Computed values

Q: What does r2SCAN give for Y₂Ni₅Si₃ (Ibam)?
A: The density of electronic states at εF is 0.56 per eV per atom.